Relaxed structures from a DFT study of Cl on C's site at the Si core of the basal 90° Shockley partial in SiC (P63mc)

They can include metastable forms and reference structures, such as a clean host or a free molecule. Learned potentials proposed many of the starting structures, and made any amorphous part.

The defect in the dipole's cell (C447ClSi448, charge +1), relaxed in r2SCAN:
896
Lattice="19.5527 -20.1928 -1.5565 17.7566 20.1928 1.5522 0 0 12.3107" pbc="T T T"
Si 8.973 -2.387 -0.185
C 8.889 -5.504 -0.063
C 17.585 -17.963 -0.011
Si 19.377 -17.341 -0.007
C 19.457 -15.448 -0.009
Si 15.945 -14.789 -0.009
Si 21.245 -14.825 -0.011
C 15.972 -12.901 -0.011
C 21.284 -12.923 -0.014
Si 14.207 -12.272 -0.011
Si 19.512 -12.289 -0.012
Si 24.852 -12.321 -0.021
C 14.204 -10.4 -0.013
C 19.519 -10.397 -0.013
C 24.864 -10.406 -0.016
Si 12.428 -9.789 -0.014
Si 17.739 -9.767 -0.012
Si 23.077 -9.772 -0.014
Si 28.439 -9.784 -0.017
C 12.41 -7.916 -0.019
C 17.715 -7.876 -0.012
C 23.064 -7.859 -0.014
C 28.449 -7.851 -0.012
Si 8.882 -7.352 -0.035
Si 14.168 -7.282 -0.013
Si 24.839 -7.253 -0.013
Si 19.48 -7.247 -0.012
Si 30.244 -7.217 -0.014
C 14.126 -5.406 -0.01
C 19.424 -5.36 -0.012
C 24.82 -5.318 -0.014
C 30.267 -5.285 -0.015
Si 26.638 -4.967 0.001
Si 10.643 -4.887 -0.02
Si 5.411 -4.812 -0.02
Si 15.868 -4.748 -0.009
Si 21.181 -4.715 -0.015
Si 32.098 -4.688 -0.007
C 10.651 -3.057 -0.01
C 5.494 -2.927 -0.018
C 15.765 -2.857 -0.002
C 21.033 -2.83 -0.019
C 32.174 -2.781 -0.011
Si 13.981 -2.254 0.001
Si 3.795 -2.238 0.012
Si 19.231 -2.198 -0.011
Si 30.401 -2.087 -0.005
Si 24.01 -1.938 -0.027
C 13.778 -0.366 0.025
C 19.037 -0.309 -0.006
C 36.019 -0.303 -0.002
Cl 26.597 -2.761 0.076
C 4.058 -0.346 0.073
Si 5.935 0.242 0.123
Si 11.986 0.228 0.07
Si 27.175 0.538 0.362
Si 9.403 0.202 1.201
C 8.072 -3.028 1.363
Si 25.083 0.537 1.402
C 8.966 2.093 1.413
C 20.236 -17.98 1.535
C 22.121 -15.467 1.53
C 16.81 -15.429 1.529
Si 23.921 -14.855 1.522
Si 18.588 -14.807 1.529
C 13.327 -12.878 1.529
C 18.624 -12.911 1.527
C 23.953 -12.943 1.521
Si 16.857 -12.28 1.527
Si 22.178 -12.301 1.525
C 11.548 -10.409 1.527
C 16.859 -10.398 1.527
C 22.189 -10.399 1.527
C 27.542 -10.418 1.523
Si 9.772 -9.805 1.524
Si 15.082 -9.775 1.527
Si 20.405 -9.765 1.527
Si 25.76 -9.774 1.525
C 9.764 -7.942 1.511
C 15.06 -7.893 1.525
C 20.387 -7.865 1.527
C 25.763 -7.847 1.528
Si 11.528 -7.324 1.526
Si 16.819 -7.257 1.527
Si 22.158 -7.232 1.528
Si 27.563 -7.244 1.548
C 6.258 -5.456 1.516
C 11.507 -5.464 1.528
C 16.766 -5.372 1.529
C 22.115 -5.336 1.522
Si 8.03 -4.877 1.457
Si 13.238 -4.787 1.528
Si 18.516 -4.726 1.528
Si 23.882 -4.685 1.534
Si 29.409 -4.66 1.547
C 2.895 -2.871 1.543
C 13.163 -2.896 1.54
C 18.395 -2.833 1.533
Si 6.374 -2.359 1.526
Si 11.392 -2.311 1.525
Si 16.595 -2.215 1.54
Si 21.879 -2.159 1.517
Si 33.141 -2.17 1.536
C 21.664 -0.274 1.526
C 33.372 -0.278 1.507
Si 19.867 0.339 1.54
Si 35.175 0.339 1.529
Si 29.971 0.444 1.541
C 14.376 2.178 1.549
C 19.71 2.23 1.54
C 24.913 2.387 1.55
Si 5.184 2.794 1.544
Si 10.75 2.754 1.515
Si 16.146 2.823 1.544
Si 21.45 2.884 1.541
Si 31.873 2.91 1.548
C 5.249 4.695 1.535
C 10.687 4.657 1.53
C 16.064 4.714 1.542
C 21.388 4.763 1.547
C 31.927 4.789 1.546
Si 7.057 5.301 1.508
Si 12.469 5.312 1.539
Si 17.833 5.359 1.542
C 7.078 7.224 1.526
C 12.445 7.223 1.54
C 17.796 7.253 1.543
C 23.116 7.287 1.547
C 28.425 7.325 1.543
Si 10.657 7.844 1.537
Si 16.012 7.869 1.543
Si 21.339 7.891 1.544
Si 26.65 7.919 1.548
C 10.662 9.764 1.542
C 16.008 9.765 1.545
C 21.329 9.768 1.543
C 26.643 9.778 1.539
Si 14.233 10.399 1.545
Si 19.559 10.397 1.544
Si 24.867 10.385 1.54
C 14.256 12.307 1.549
C 19.574 12.288 1.546
C 24.866 12.252 1.536
Si 16.046 12.928 1.549
Si 21.35 12.899 1.543
C 21.392 14.781 1.544
C 27.573 -5.306 1.551
C 23.735 -2.795 1.558
C 29.54 -2.762 1.577
C 11.152 -0.422 1.591
C 1.35 -0.317 1.553
C 16.38 -0.33 1.557
Si 3.157 0.302 1.569
Si 14.561 0.285 1.582
C 3.356 2.194 1.552
C 30.1 2.316 1.564
Si 26.664 2.998 1.606
C 26.665 4.85 1.573
Si 23.141 5.41 1.55
Si 28.426 5.463 1.55
C 16.103 14.823 1.552
Si 17.9 15.45 1.552
C 18.014 17.346 1.557
Si 16.27 17.996 1.556
C 28.202 -0.123 1.736
C 6.746 -0.523 1.758
Si 28.022 -1.879 2.172
C 8.277 -0.528 2.472
Si 8.807 -2.358 2.906
Si 8.882 -7.339 3.046
C 8.878 -5.48 3.02
Si 10.616 -4.832 3.049
Si 24.677 -2.106 3.032
C 24.4 -0.233 2.991
C 30.843 -0.243 3.031
Si 22.534 0.371 3.043
Si 7.942 2.715 2.971
C 7.954 4.639 3.026
C 17.582 -17.963 3.07
Si 19.373 -17.34 3.072
C 19.455 -15.447 3.068
Si 15.953 -14.779 3.069
Si 21.243 -14.824 3.067
C 15.978 -12.895 3.068
C 21.282 -12.922 3.065
Si 14.209 -12.274 3.069
Si 19.511 -12.288 3.067
Si 24.855 -12.32 3.058
C 14.206 -10.403 3.067
C 19.519 -10.396 3.067
C 24.866 -10.405 3.063
Si 12.431 -9.793 3.065
Si 17.739 -9.766 3.066
Si 23.083 -9.762 3.064
Si 28.439 -9.78 3.068
C 12.416 -7.926 3.059
C 17.717 -7.874 3.066
C 23.076 -7.847 3.064
C 28.453 -7.849 3.081
Si 14.17 -7.283 3.063
Si 19.484 -7.242 3.066
Si 24.856 -7.208 3.068
Si 30.248 -7.218 3.08
C 14.129 -5.407 3.063
C 19.43 -5.352 3.066
C 24.834 -5.29 3.062
C 30.276 -5.302 3.09
Si 5.412 -4.818 3.066
Si 15.867 -4.746 3.069
Si 21.19 -4.703 3.064
Si 32.109 -4.701 3.083
Si 26.623 -4.625 3.073
C 5.499 -2.941 3.073
C 10.573 -2.937 3.055
C 15.761 -2.853 3.077
C 21.056 -2.81 3.069
C 32.235 -2.808 3.098
C 26.565 -2.693 3.075
Si 3.79 -2.248 3.082
Si 13.971 -2.248 3.084
Si 19.241 -2.196 3.074
Si 30.489 -2.111 3.125
C 3.975 -0.35 3.111
C 13.692 -0.366 3.139
C 19.03 -0.312 3.072
C 36.01 -0.301 3.079
Si 5.768 0.239 3.147
Si 0.513 0.322 3.096
Si 17.233 0.314 3.085
Si 32.586 0.369 3.063
C 6.069 2.13 3.067
C 11.659 2.119 3.085
C 17.061 2.207 3.081
C 22.348 2.256 3.075
C 32.72 2.261 3.082
Si 2.491 2.829 3.094
Si 13.448 2.781 3.089
Si 18.814 2.849 3.078
Si 24.066 2.936 3.097
Si 34.495 2.875 3.08
Si 29.282 3.013 3.102
C 13.375 4.68 3.08
C 18.735 4.735 3.081
C 24.028 4.805 3.098
C 29.303 4.86 3.086
Si 9.759 5.273 3.064
Si 15.154 5.335 3.082
Si 20.494 5.382 3.084
Si 31.074 5.443 3.085
Si 25.78 5.45 3.107
C 9.759 7.203 3.075
C 15.122 7.238 3.082
C 20.46 7.268 3.083
C 25.768 7.314 3.091
Si 7.979 7.851 3.069
Si 13.334 7.856 3.082
Si 18.681 7.881 3.082
Si 23.992 7.907 3.085
Si 29.31 7.922 3.083
C 13.334 9.764 3.084
C 18.672 9.767 3.083
C 23.983 9.772 3.08
Si 11.558 10.41 3.082
Si 16.9 10.399 3.084
Si 22.211 10.393 3.081
C 11.574 12.338 3.086
C 16.922 12.297 3.086
C 22.218 12.272 3.081
Si 13.375 12.947 3.086
Si 18.704 12.918 3.086
Si 23.991 12.869 3.074
C 18.758 14.808 3.089
C 13.42 14.85 3.088
Si 20.544 15.428 3.086
Si 15.234 15.467 3.09
C 15.344 17.365 3.091
Si 18.92 17.98 3.097
Si 11.815 0.218 3.187
C 27.53 2.397 3.159
Si 27.902 0.593 3.477
Si 8.339 0.212 4.293
C 8.058 -3.008 4.496
Si 29.988 0.545 4.487
C 8.795 2.08 4.503
C 20.235 -17.978 4.61
C 22.121 -15.465 4.604
C 16.807 -15.434 4.608
Si 23.92 -14.853 4.597
Si 18.586 -14.809 4.608
C 13.322 -12.887 4.608
C 18.623 -12.913 4.606
C 23.953 -12.941 4.596
Si 16.857 -12.28 4.607
Si 22.178 -12.298 4.602
C 11.549 -10.409 4.604
C 16.859 -10.397 4.606
C 22.191 -10.395 4.603
C 27.539 -10.418 4.599
Si 9.772 -9.806 4.599
Si 15.083 -9.773 4.605
Si 20.407 -9.761 4.604
Si 25.761 -9.761 4.601
C 9.764 -7.944 4.584
C 15.06 -7.89 4.604
C 20.392 -7.859 4.604
C 25.764 -7.833 4.604
Si 11.526 -7.322 4.589
Si 16.82 -7.255 4.605
Si 22.167 -7.222 4.603
Si 27.549 -7.188 4.612
C 6.258 -5.462 4.598
C 11.505 -5.458 4.582
C 16.767 -5.371 4.607
C 22.124 -5.321 4.601
C 27.547 -5.249 4.615
Si 8.021 -4.868 4.556
Si 13.244 -4.798 4.602
Si 18.519 -4.725 4.606
Si 23.9 -4.664 4.601
Si 29.365 -4.625 4.626
C 2.897 -2.866 4.623
C 13.176 -2.919 4.611
C 18.398 -2.833 4.611
C 23.811 -2.762 4.584
C 29.396 -2.681 4.645
Si 11.41 -2.365 4.625
Si 6.378 -2.3 4.609
Si 16.599 -2.216 4.615
Si 21.938 -2.166 4.592
Si 33.164 -2.175 4.624
C 1.366 -0.317 4.644
C 16.395 -0.33 4.622
C 21.684 -0.288 4.574
C 33.378 -0.281 4.616
Si 14.586 0.287 4.639
Si 19.879 0.332 4.598
Si 35.175 0.34 4.623
Si 25.11 0.399 4.595
C 3.37 2.188 4.636
C 14.392 2.18 4.622
C 19.714 2.223 4.613
C 24.953 2.293 4.629
C 30.15 2.396 4.629
Si 10.681 2.681 4.598
Si 5.204 2.779 4.628
Si 16.154 2.826 4.62
Si 21.455 2.871 4.614
Si 31.9 2.943 4.623
C 10.654 4.617 4.61
C 5.256 4.685 4.615
C 16.068 4.715 4.619
C 21.389 4.755 4.62
C 31.944 4.812 4.621
Si 7.064 5.288 4.588
Si 12.451 5.292 4.616
Si 17.836 5.359 4.619
Si 23.136 5.421 4.626
Si 28.424 5.455 4.634
C 7.08 7.217 4.604
C 12.436 7.212 4.618
C 17.798 7.253 4.621
C 23.113 7.294 4.624
C 28.425 7.32 4.625
Si 10.655 7.846 4.614
Si 16.014 7.87 4.62
Si 21.337 7.894 4.622
Si 26.65 7.918 4.627
C 10.662 9.765 4.619
C 16.008 9.765 4.622
C 21.327 9.77 4.621
C 26.643 9.776 4.616
Si 14.233 10.401 4.622
Si 19.558 10.398 4.622
Si 24.868 10.387 4.617
C 14.255 12.309 4.625
C 19.573 12.287 4.624
C 24.867 12.256 4.612
Si 16.046 12.929 4.625
Si 21.348 12.899 4.621
C 16.102 14.824 4.628
C 21.391 14.779 4.623
Si 17.9 15.451 4.629
C 18.014 17.349 4.635
Si 16.268 17.995 4.634
Si 27.425 -2.034 4.665
C 6.594 -0.403 4.688
Si 3.185 0.297 4.669
Si 26.664 2.987 4.678
C 26.659 4.843 4.653
C 11.02 -0.535 4.835
C 26.884 -0.214 4.803
C 9.48 -0.556 5.513
Si 8.972 -2.387 5.97
C 17.585 -17.964 6.145
Si 19.376 -17.341 6.149
C 19.457 -15.449 6.146
Si 15.941 -14.793 6.146
Si 21.245 -14.825 6.144
C 15.97 -12.904 6.144
C 21.284 -12.921 6.142
Si 14.206 -12.273 6.144
Si 19.512 -12.288 6.143
Si 24.853 -12.315 6.134
C 14.204 -10.401 6.143
C 19.52 -10.395 6.143
C 24.865 -10.401 6.139
Si 12.428 -9.789 6.142
Si 17.741 -9.765 6.144
Si 23.083 -9.757 6.141
Si 28.436 -9.772 6.137
C 12.41 -7.916 6.136
C 17.719 -7.872 6.143
C 23.077 -7.843 6.142
C 28.448 -7.84 6.143
Si 8.882 -7.352 6.12
Si 14.168 -7.282 6.142
Si 19.486 -7.24 6.143
Si 24.858 -7.2 6.141
Si 30.245 -7.221 6.143
C 8.889 -5.504 6.092
C 14.126 -5.406 6.145
C 19.433 -5.349 6.143
C 24.834 -5.283 6.144
C 30.276 -5.31 6.146
Si 10.642 -4.887 6.136
Si 5.411 -4.812 6.135
Si 15.868 -4.748 6.146
Si 21.195 -4.702 6.14
C 10.65 -3.057 6.145
C 5.493 -2.927 6.137
C 21.08 -2.808 6.135
Si 19.254 -2.195 6.144
Si 30.412 -2.122 6.142
C 19.046 -0.311 6.148
C 24.227 -0.256 6.097
C 30.658 -0.224 6.087
Si 22.48 0.356 6.123
Si 32.513 0.372 6.131
C 11.685 2.12 6.141
C 22.34 2.25 6.149
Si 7.953 2.719 6.09
C 7.958 4.642 6.125
Si 9.759 5.277 6.144
Si 7.978 7.853 6.146
Si 32.098 -4.697 6.151
Si 26.626 -4.617 6.172
C 15.763 -2.857 6.152
C 32.193 -2.79 6.151
C 26.578 -2.679 6.23
Si 13.979 -2.254 6.156
Si 3.795 -2.239 6.168
Si 24.641 -2.106 6.152
C 13.777 -0.367 6.18
C 4.058 -0.346 6.228
C 36.022 -0.303 6.155
Si 11.985 0.227 6.225
Si 0.509 0.323 6.171
Si 17.23 0.313 6.163
C 6.1 2.139 6.184
C 17.062 2.205 6.16
C 32.705 2.257 6.16
C 27.514 2.362 6.23
Si 2.489 2.833 6.168
Si 13.46 2.793 6.152
Si 18.818 2.844 6.156
Si 24.058 2.94 6.151
Si 34.488 2.87 6.162
Si 29.27 2.954 6.179
C 13.379 4.687 6.155
C 18.737 4.731 6.158
C 24.024 4.807 6.158
C 29.293 4.823 6.171
Si 15.157 5.338 6.156
Si 20.496 5.377 6.159
Si 31.064 5.429 6.162
Si 25.778 5.45 6.182
C 9.759 7.206 6.152
C 15.123 7.239 6.158
C 20.461 7.265 6.16
C 25.767 7.315 6.169
Si 13.335 7.855 6.156
Si 18.682 7.88 6.16
Si 23.991 7.907 6.163
Si 29.31 7.923 6.161
C 13.337 9.761 6.159
C 18.673 9.766 6.161
C 23.983 9.772 6.157
Si 11.561 10.405 6.16
Si 16.9 10.398 6.161
Si 22.211 10.393 6.159
C 11.582 12.323 6.166
C 16.921 12.297 6.164
C 22.218 12.271 6.159
Si 13.378 12.942 6.168
Si 18.704 12.919 6.163
Si 23.992 12.867 6.153
C 13.429 14.841 6.174
C 18.758 14.809 6.166
Si 20.545 15.43 6.165
Si 15.239 15.464 6.171
C 15.36 17.362 6.179
Si 18.923 17.98 6.178
Si 5.935 0.241 6.279
Si 27.161 0.55 6.527
Si 9.403 0.202 7.356
C 8.072 -3.028 7.518
Si 8.03 -4.877 7.613
Si 25.07 0.539 7.554
C 8.966 2.093 7.568
C 20.236 -17.98 7.69
C 22.121 -15.467 7.685
C 16.808 -15.431 7.684
Si 23.921 -14.855 7.676
Si 18.587 -14.808 7.683
C 13.325 -12.881 7.684
C 18.623 -12.912 7.682
C 23.953 -12.942 7.675
Si 16.856 -12.28 7.682
Si 22.178 -12.298 7.679
C 11.548 -10.409 7.682
C 16.859 -10.398 7.681
C 22.19 -10.395 7.679
C 27.54 -10.417 7.674
Si 9.772 -9.805 7.679
Si 15.083 -9.775 7.682
Si 20.407 -9.762 7.681
Si 25.761 -9.763 7.676
C 9.764 -7.942 7.667
C 15.061 -7.893 7.68
C 20.39 -7.861 7.682
C 25.765 -7.836 7.68
Si 11.527 -7.324 7.681
Si 16.82 -7.256 7.682
Si 22.164 -7.225 7.68
Si 27.553 -7.201 7.679
C 6.257 -5.456 7.672
C 11.506 -5.464 7.684
C 16.767 -5.371 7.684
C 22.117 -5.328 7.681
C 27.565 -5.276 7.692
Si 13.237 -4.787 7.683
Si 18.518 -4.725 7.682
Si 23.888 -4.673 7.675
Si 29.398 -4.666 7.687
C 2.896 -2.871 7.699
C 13.162 -2.897 7.695
C 18.397 -2.832 7.679
C 23.775 -2.779 7.676
C 29.473 -2.765 7.694
Si 6.374 -2.359 7.682
Si 11.391 -2.311 7.68
Si 16.596 -2.216 7.691
Si 21.924 -2.169 7.68
Si 33.143 -2.174 7.688
Si 27.683 -2.093 7.712
C 11.151 -0.422 7.746
C 1.351 -0.317 7.71
C 16.38 -0.33 7.709
C 21.683 -0.288 7.679
C 33.372 -0.281 7.663
Si 3.158 0.302 7.725
Si 14.561 0.285 7.735
Si 19.88 0.332 7.691
Si 35.174 0.338 7.684
Si 29.938 0.398 7.678
C 3.356 2.193 7.707
C 14.376 2.178 7.703
C 19.718 2.224 7.695
C 30.086 2.289 7.716
C 24.906 2.39 7.704
Si 5.184 2.794 7.7
Si 10.75 2.754 7.67
Si 16.146 2.823 7.698
Si 21.46 2.871 7.692
Si 31.863 2.897 7.702
C 5.249 4.695 7.69
C 10.687 4.657 7.685
C 16.064 4.713 7.696
C 21.391 4.754 7.698
C 31.922 4.781 7.7
C 26.662 4.852 7.731
Si 7.056 5.302 7.663
Si 12.468 5.312 7.694
Si 17.833 5.358 7.696
Si 23.141 5.41 7.704
Si 28.424 5.463 7.704
C 7.077 7.225 7.681
C 12.444 7.224 7.696
C 17.797 7.252 7.698
C 23.116 7.287 7.702
C 28.425 7.325 7.699
Si 10.656 7.847 7.693
Si 16.013 7.869 7.698
Si 21.339 7.892 7.699
Si 26.649 7.92 7.704
C 10.66 9.767 7.697
C 16.009 9.764 7.7
C 21.329 9.768 7.698
C 26.643 9.779 7.694
Si 14.234 10.397 7.7
Si 19.559 10.398 7.699
Si 24.867 10.385 7.695
C 14.257 12.305 7.705
C 19.573 12.288 7.701
C 24.866 12.252 7.691
Si 16.047 12.927 7.705
Si 21.349 12.9 7.698
C 16.104 14.822 7.709
C 21.392 14.781 7.7
Si 17.901 15.449 7.708
C 18.018 17.345 7.715
Si 16.276 17.994 7.714
Si 26.656 3 7.756
C 6.746 -0.523 7.914
C 28.162 -0.237 7.886
C 8.277 -0.528 8.627
Si 8.807 -2.358 9.061
Si 7.942 2.715 9.127
C 17.58 -17.963 9.223
Si 19.372 -17.34 9.226
C 19.454 -15.448 9.223
Si 15.952 -14.78 9.224
Si 21.243 -14.824 9.221
C 15.977 -12.896 9.223
C 21.282 -12.922 9.218
Si 14.208 -12.275 9.224
Si 19.511 -12.289 9.22
Si 24.854 -12.32 9.211
C 14.206 -10.403 9.222
C 19.519 -10.397 9.22
C 24.866 -10.406 9.214
Si 12.431 -9.793 9.22
Si 17.739 -9.767 9.221
Si 23.082 -9.762 9.218
Si 28.439 -9.783 9.212
C 12.416 -7.926 9.214
C 17.716 -7.875 9.221
C 28.453 -7.853 9.213
C 23.075 -7.848 9.219
Si 8.882 -7.339 9.201
Si 14.17 -7.283 9.217
Si 19.483 -7.243 9.22
Si 24.855 -7.211 9.214
Si 30.247 -7.221 9.229
C 8.878 -5.48 9.175
C 14.129 -5.407 9.218
C 19.428 -5.353 9.222
C 24.832 -5.291 9.216
C 30.272 -5.297 9.241
Si 5.412 -4.818 9.221
Si 10.616 -4.832 9.204
Si 15.867 -4.746 9.223
Si 21.187 -4.704 9.217
Si 32.104 -4.703 9.233
Si 26.622 -4.643 9.207
C 5.499 -2.941 9.229
C 10.573 -2.937 9.211
C 15.761 -2.853 9.228
C 21.048 -2.813 9.207
C 32.202 -2.806 9.238
C 26.581 -2.704 9.2
Si 3.791 -2.248 9.238
Si 13.971 -2.248 9.238
Si 19.236 -2.196 9.217
Si 24.664 -2.109 9.182
Si 30.453 -2.108 9.21
C 19.027 -0.312 9.219
C 36.009 -0.302 9.235
C 24.399 -0.234 9.153
C 30.828 -0.247 9.175
Si 17.231 0.314 9.236
Si 22.53 0.371 9.201
Si 32.576 0.365 9.211
C 6.07 2.13 9.223
C 11.659 2.119 9.24
C 17.061 2.207 9.234
C 22.346 2.255 9.237
C 32.715 2.257 9.235
Si 2.491 2.829 9.249
Si 13.448 2.781 9.243
Si 18.813 2.849 9.23
Si 34.491 2.873 9.234
Si 29.281 3.006 9.25
C 7.954 4.639 9.181
C 13.375 4.68 9.235
C 18.735 4.735 9.233
C 29.299 4.854 9.239
Si 9.758 5.274 9.219
Si 15.154 5.334 9.236
Si 20.493 5.382 9.234
Si 31.071 5.44 9.238
C 9.758 7.204 9.23
C 15.122 7.238 9.237
C 20.46 7.268 9.236
C 25.768 7.316 9.247
Si 7.978 7.853 9.222
Si 13.335 7.856 9.237
Si 18.681 7.881 9.236
Si 23.991 7.908 9.241
Si 29.31 7.922 9.238
C 13.335 9.763 9.239
C 18.672 9.767 9.238
C 23.983 9.772 9.235
Si 11.559 10.408 9.237
Si 16.901 10.398 9.239
Si 22.211 10.393 9.237
C 11.577 12.332 9.243
C 16.922 12.297 9.242
C 22.217 12.272 9.236
Si 13.376 12.944 9.242
Si 18.704 12.918 9.241
Si 23.991 12.869 9.229
C 13.423 14.845 9.247
C 18.759 14.807 9.245
Si 20.545 15.427 9.242
Si 15.235 15.465 9.247
C 3.976 -0.35 9.267
C 13.692 -0.366 9.293
Si 5.768 0.239 9.302
Si 11.815 0.218 9.341
Si 0.513 0.322 9.252
C 27.525 2.385 9.306
Si 24.062 2.94 9.251
C 24.026 4.808 9.254
Si 25.778 5.452 9.262
C 15.346 17.364 9.25
Si 18.922 17.979 9.254
Si 27.885 0.587 9.588
Si 8.339 0.211 10.448
Si 27.545 -1.97 10.579
Si 29.983 0.548 10.634
C 9.765 -7.944 10.739
Si 11.527 -7.322 10.744
Si 27.559 -7.247 10.745
C 11.505 -5.458 10.737
C 27.554 -5.298 10.748
Si 8.021 -4.868 10.712
Si 23.887 -4.679 10.743
C 8.058 -3.008 10.651
C 23.747 -2.784 10.688
C 21.657 -0.278 10.724
Si 19.862 0.337 10.748
Si 25.107 0.406 10.739
C 8.795 2.08 10.658
Si 7.064 5.288 10.742
C 20.235 -17.978 10.764
C 22.12 -15.465 10.759
C 16.807 -15.432 10.763
Si 23.92 -14.854 10.751
Si 18.587 -14.809 10.763
C 13.322 -12.887 10.763
C 18.624 -12.913 10.761
C 23.953 -12.942 10.751
Si 16.857 -12.28 10.761
Si 22.177 -12.301 10.755
C 11.549 -10.409 10.759
C 16.859 -10.397 10.76
C 22.189 -10.399 10.756
C 27.541 -10.419 10.752
Si 9.772 -9.806 10.754
Si 15.082 -9.774 10.76
Si 20.405 -9.765 10.758
Si 25.759 -9.776 10.753
C 15.059 -7.891 10.758
C 20.387 -7.864 10.759
C 25.761 -7.848 10.756
Si 16.818 -7.257 10.76
Si 22.159 -7.231 10.756
C 6.258 -5.462 10.753
C 16.765 -5.372 10.761
C 22.118 -5.332 10.759
Si 13.244 -4.798 10.757
Si 18.515 -4.727 10.761
Si 29.362 -4.629 10.763
C 2.897 -2.866 10.778
C 13.177 -2.918 10.766
C 18.393 -2.834 10.759
C 29.362 -2.63 10.756
Si 11.411 -2.365 10.78
Si 6.379 -2.3 10.765
Si 16.596 -2.216 10.767
Si 21.877 -2.159 10.751
Si 33.145 -2.171 10.77
C 6.595 -0.404 10.844
C 1.366 -0.317 10.799
C 16.394 -0.33 10.775
C 33.37 -0.28 10.767
Si 3.185 0.297 10.824
Si 14.586 0.287 10.793
Si 35.171 0.34 10.776
C 3.37 2.188 10.791
C 14.391 2.18 10.777
C 19.704 2.228 10.768
C 24.956 2.296 10.78
C 30.144 2.394 10.779
Si 10.681 2.681 10.753
Si 5.204 2.779 10.783
Si 16.153 2.826 10.774
Si 21.443 2.885 10.767
Si 31.898 2.941 10.776
Si 26.664 2.987 10.833
C 10.654 4.617 10.765
C 5.256 4.685 10.77
C 16.068 4.715 10.774
C 21.385 4.764 10.771
C 26.661 4.841 10.804
C 31.942 4.811 10.776
Si 12.451 5.292 10.771
Si 17.835 5.36 10.773
Si 23.135 5.422 10.781
Si 28.425 5.454 10.788
C 7.08 7.217 10.758
C 12.437 7.212 10.773
C 17.798 7.254 10.775
C 23.113 7.294 10.779
C 28.425 7.319 10.779
Si 10.655 7.845 10.769
Si 16.014 7.87 10.775
Si 21.337 7.894 10.776
Si 26.65 7.918 10.782
C 10.662 9.764 10.774
C 16.008 9.765 10.777
C 21.327 9.77 10.776
C 26.643 9.776 10.772
Si 14.233 10.4 10.777
Si 19.558 10.398 10.777
Si 24.868 10.387 10.773
C 14.256 12.309 10.782
C 19.573 12.287 10.779
C 24.867 12.256 10.768
Si 16.047 12.929 10.782
Si 21.349 12.899 10.777
C 16.103 14.824 10.785
C 21.391 14.779 10.778
Si 17.9 15.451 10.785
C 18.014 17.349 10.792
Si 16.267 17.995 10.79
C 26.893 -0.256 10.947
C 11.021 -0.535 10.99
C 9.48 -0.556 11.668
C 30.653 -0.204 12.246
C 24.18 -0.139 12.24
Si 7.953 2.719 12.245
Si 0.507 0.323 12.325
Si 17.225 0.314 12.319
Si 22.423 0.404 12.274
Si 32.515 0.378 12.286
C 6.1 2.139 12.339
C 11.685 2.12 12.296
C 17.058 2.206 12.316
C 22.316 2.284 12.305
C 32.706 2.261 12.314
Si 2.488 2.833 12.323
Si 13.46 2.793 12.307
Si 18.812 2.848 12.312
Si 24.055 2.938 12.309
Si 34.49 2.871 12.316
Si 29.27 2.954 12.333
C 7.958 4.642 12.28
C 13.38 4.687 12.31
C 18.735 4.734 12.313
C 24.024 4.806 12.313
C 29.293 4.823 12.325
Si 9.759 5.276 12.299
Si 15.157 5.338 12.311
Si 20.494 5.381 12.315
Si 25.779 5.448 12.337
Si 31.065 5.43 12.317
C 9.76 7.205 12.307
C 15.123 7.24 12.313
C 20.46 7.267 12.316
C 25.768 7.313 12.323
Si 7.979 7.85 12.3
Si 13.335 7.855 12.311
Si 18.681 7.881 12.315
Si 23.992 7.907 12.318
Si 29.31 7.923 12.316
C 13.336 9.762 12.314
C 18.672 9.767 12.316
C 23.983 9.772 12.313
Si 11.56 10.405 12.314
Si 16.9 10.399 12.317
Si 22.211 10.392 12.314
C 11.579 12.328 12.32
C 16.922 12.297 12.32
C 22.218 12.271 12.314
Si 13.377 12.944 12.322
Si 18.704 12.919 12.319
Si 23.992 12.866 12.309
C 13.425 14.846 12.328
C 18.759 14.809 12.322
Si 20.545 15.43 12.32
Si 15.237 15.465 12.325
C 15.346 17.364 12.329
Si 18.922 17.98 12.333
C 27.512 2.355 12.378
